Calculated properties

At the r2SCAN+D4 level, ordered InSe0.75S0.25 in P3m1 shows a directionally averaged hole effective mass (harmonic mean) of 0.265 m0.
At the GFN1-xTB (tight binding) level, Ge3Si11 in Imm2 (at 3 GPa) shows a directionally averaged hole effective mass (harmonic mean) of 0.276 m0.
At the revTPSS level, AlB2N2P in P3m1 shows a directionally averaged hole effective mass (harmonic mean) of 0.364 m0.
According to optB86b-vdW, ordered Sn0.25Ge0.25Si0.5O2 in Cmm2 (biaxial ε∥ = -2%, (001) plane) has a directionally averaged hole effective mass (harmonic mean) of 1.335 m0.